Computed values

When Hg4S3Se (I4/mmm) is calculated with optB88-vdW, the elastic constant C33 is 94.49 GPa, the elastic constant C44 is 19.98 GPa, the Poisson's ratio (Hill average) is 0.362, the longitudinal speed of sound in a polycrystal is 3.200 km/s, the transverse speed of sound in a polycrystal is 1.489 km/s and the elastic Debye temperature is 176.2 K.

When Ca2PtInN (P4/mmm) is calculated with HSE06, the elastic constant C33 is 167.1 GPa, the elastic constant C44 is 51.73 GPa, the Poisson's ratio (Hill average) is 0.288, the longitudinal speed of sound in a polycrystal is 4.300 km/s, the transverse speed of sound in a polycrystal is 2.346 km/s and the elastic Debye temperature is 288.2 K.

When Ba3Mg2Zn (P4/mmm) is calculated with HSE06, the elastic constant C33 is 25.01 GPa, the elastic constant C44 is 17.01 GPa, the Poisson's ratio (Hill average) is 0.243, the longitudinal speed of sound in a polycrystal is 2.932 km/s, the transverse speed of sound in a polycrystal is 1.709 km/s and the elastic Debye temperature is 165.6 K.

We ran HSE06 on NaAgTiF6 (P312) and found that its elastic constant C33 is 32.68 GPa, its elastic constant C44 is 6.19 GPa, its Poisson's ratio (Hill average) is 0.352, its longitudinal speed of sound in a polycrystal is 3.245 km/s, its transverse speed of sound in a polycrystal is 1.550 km/s and its elastic Debye temperature is 209.0 K.

We ran PBEsol on CaIrRuGe2 (I-4m2) and found that its elastic constant C33 is 184.4 GPa, its elastic constant C44 is 53.74 GPa, its Poisson's ratio (Hill average) is 0.286, its longitudinal speed of sound in a polycrystal is 4.838 km/s, its transverse speed of sound in a polycrystal is 2.650 km/s and its elastic Debye temperature is 337.5 K.

We ran HSE06 on Sn2CGe (P6_3mc) and found that its elastic constant C33 is 187.2 GPa, its elastic constant C44 is 40.43 GPa, its Poisson's ratio (Hill average) is 0.263, its Vickers hardness (empirical estimate) is 6.717 GPa, its longitudinal speed of sound in a polycrystal is 4.752 km/s and its transverse speed of sound in a polycrystal is 2.695 km/s.

We ran PBEsol on BaZnGa2Al (I-4m2) and found that its elastic constant C33 is 86.77 GPa, its elastic constant C44 is 52.60 GPa, its Poisson's ratio (Hill average) is 0.231, its longitudinal speed of sound in a polycrystal is 4.343 km/s, its transverse speed of sound in a polycrystal is 2.570 km/s and its elastic Debye temperature is 305.2 K.

When YTi2InC (P4/mmm) is calculated with PBEsol, the elastic constant C33 is 260.5 GPa, the elastic constant C44 is 64.42 GPa, the Poisson's ratio (Hill average) is 0.220, the longitudinal speed of sound in a polycrystal is 6.332 km/s, the transverse speed of sound in a polycrystal is 3.793 km/s and the elastic Debye temperature is 482.2 K.

We ran r2SCAN on Pd3SnSe5 (R3) and found that its elastic constant C33 is 78.80 GPa, its elastic constant C44 is 17.02 GPa, its Poisson's ratio (Hill average) is 0.354, its longitudinal speed of sound in a polycrystal is 3.393 km/s, its transverse speed of sound in a polycrystal is 1.611 km/s and its elastic Debye temperature is 197.3 K.

We ran PBEsol on Rb2CaF4 (I4/mmm) and found that its elastic constant C33 is 73.88 GPa, its elastic constant C44 is 13.73 GPa, its Poisson's ratio (Hill average) is 0.291, its longitudinal speed of sound in a polycrystal is 4.289 km/s, its transverse speed of sound in a polycrystal is 2.329 km/s and its elastic Debye temperature is 288.1 K.

When Al2O3 (R-3) is calculated with PBEsol, the elastic constant C33 is 338.8 GPa, the elastic constant C44 is 96.08 GPa, the Poisson's ratio (Hill average) is 0.228, the longitudinal speed of sound in a polycrystal is 9.980 km/s, the transverse speed of sound in a polycrystal is 5.923 km/s and the elastic Debye temperature is 938.9 K. In experiments on Al2O3 (corundum, R-3c), the longitudinal speed of sound is 10.84 km/s and the Debye temperature is 1026 K (298 K, from elastic constants, from room-temperature elastic data). In experiments on Al2O3 (phase not stated), the Poisson's ratio is 0.23 (ceramic, 99.5% purity). In experiments on Al2O3 (sapphire, R-3c), the transverse speed of sound is 6.42 km/s.

When ZrTe (P-6m2) is calculated with r2SCAN, the elastic constant C33 is 200.3 GPa, the elastic constant C44 is 102.9 GPa, the Poisson's ratio (Hill average) is 0.252, the longitudinal speed of sound in a polycrystal is 4.888 km/s, the transverse speed of sound in a polycrystal is 2.815 km/s and the elastic Debye temperature is 321.4 K.

We ran PBEsol on W3MoC2Si2 (P3m1) and found that its elastic constant C33 is 379.3 GPa, its elastic constant C44 is 136.0 GPa, its Poisson's ratio (Hill average) is 0.335, its longitudinal speed of sound in a polycrystal is 5.676 km/s, its transverse speed of sound in a polycrystal is 2.830 km/s and its elastic Debye temperature is 405.6 K.

We ran PBEsol on Ta2NbRh9 (P-3m1) and found that its elastic constant C33 is 563.5 GPa, its elastic constant C44 is 154.0 GPa, its Poisson's ratio (Hill average) is 0.254, its longitudinal speed of sound in a polycrystal is 6.212 km/s, its transverse speed of sound in a polycrystal is 3.568 km/s and its elastic Debye temperature is 487.1 K.

When Ta3NbRe2 (P4/mmm) is calculated with HSE06, the elastic constant C33 is 391.9 GPa, the elastic constant C44 is 130.2 GPa, the Poisson's ratio (Hill average) is 0.286, the longitudinal speed of sound in a polycrystal is 5.062 km/s, the transverse speed of sound in a polycrystal is 2.771 km/s and the elastic Debye temperature is 359.9 K.

We ran PBEsol on ZrNiSb (P6_3mc) and found that its elastic constant C33 is 162.5 GPa, its elastic constant C44 is 75.59 GPa, its Drude plasma energy (mean over directions) is 2.602 eV, its Drude plasma energy (in the basal plane) is 1.620 eV, its Drude plasma energy (along c) is 3.882 eV and its resistivity times mean free path, ρλ (mean over directions) is 24.32 10⁻¹⁶ Ω m².

When LaRhF6 (R-3) is calculated with r2SCAN, the elastic constant C33 is 49.08 GPa, the elastic constant C44 is 24.40 GPa, the Poisson's ratio (Hill average) is 0.241, the longitudinal speed of sound in a polycrystal is 2.589 km/s, the transverse speed of sound in a polycrystal is 1.512 km/s and the elastic Debye temperature is 200.2 K.

When La2NiC2 (I4/mmm) is calculated with PBEsol, the elastic constant C33 is 188.6 GPa, the elastic constant C44 is 19.69 GPa, the Poisson's ratio (Hill average) is 0.341, the longitudinal speed of sound in a polycrystal is 4.704 km/s, the transverse speed of sound in a polycrystal is 2.312 km/s and the elastic Debye temperature is 294.5 K.

We ran PBEsol on Ru2Al2Ge (P-3m1) and found that its elastic constant C33 is 315.2 GPa, its elastic constant C44 is 69.49 GPa, its Poisson's ratio (Hill average) is 0.318, its longitudinal speed of sound in a polycrystal is 6.159 km/s, its transverse speed of sound in a polycrystal is 3.183 km/s and its elastic Debye temperature is 427.5 K.

We ran PBEsol on In3PO7 (R3m) and found that its elastic constant C33 is 216.3 GPa, its elastic constant C44 is 40.99 GPa, its Poisson's ratio (Hill average) is 0.401, its longitudinal speed of sound in a polycrystal is 5.231 km/s, its transverse speed of sound in a polycrystal is 2.125 km/s and its elastic Debye temperature is 297.9 K.

When TiNi6Si4 (P-6m2) is calculated with PBEsol, the elastic constant C33 is 302.2 GPa, the elastic constant C44 is 99.74 GPa, the Poisson's ratio (Hill average) is 0.326, the longitudinal speed of sound in a polycrystal is 6.852 km/s, the transverse speed of sound in a polycrystal is 3.479 km/s and the elastic Debye temperature is 511.9 K.

We ran PBEsol on CaLu2Au3 (P4/mmm) and found that its elastic constant C33 is 124.2 GPa, its elastic constant C44 is 32.37 GPa, its Drude plasma energy (mean over directions) is 5.374 eV, its Drude plasma energy (in the basal plane) is 5.851 eV, its Drude plasma energy (along c) is 4.264 eV and its resistivity times mean free path, ρλ (mean over directions) is 12.24 10⁻¹⁶ Ω m².

When Hf2Zr2C (P-3m1) is calculated with PBEsol, the elastic constant C33 is 212.6 GPa, the elastic constant C44 is 43.63 GPa, the Drude plasma energy (mean over directions) is 3.327 eV, the Drude plasma energy (in the basal plane) is 3.644 eV, the Drude plasma energy (along c) is 2.581 eV and the resistivity times mean free path, ρλ (mean over directions) is 16.64 10⁻¹⁶ Ω m².

When SrHSI (P6_3mc) is calculated with PBEsol, the elastic constant C33 is 24.91 GPa, the elastic constant C44 is 11.28 GPa, the Poisson's ratio (Hill average) is 0.347, the longitudinal speed of sound in a polycrystal is 2.949 km/s, the transverse speed of sound in a polycrystal is 1.428 km/s and the elastic Debye temperature is 156.2 K.